DFT results

transition-state theory on optB88-vdW//r2SCAN+rVV10 (no better than guessing on published processes) run on bare Ru(0001) vs. amorphous Si₃N₄, NH₂ and NH densities 4.3 and 4.3 nm⁻², initial uptake of tricarbonyl(2,3-dimethylbutadiene)ruthenium after the inhibitor butanal (100 Pa; a layer with a one-molecule gap in each cell wherever it stays), p_precursor = 10 Pa (remark: r2SCAN+rVV10 missed its lab check on sticking probabilities; first steps on ideal surfaces, not a film's selectivity; one patch of a glass that a learned potential made; the slab has a lower form; this approach missed its lab check on selectivity; uptake on Ru(0001) may be too high) finished: log10 of the uptake rate ratio of Ru(0001) to Si₃N₄ at 150 °C = 14.2, log10 of the uptake rate ratio of Ru(0001) to Si₃N₄ at 250 °C = 12.3, log10 of the uptake rate ratio of Ru(0001) to Si₃N₄ at 350 °C = 10.8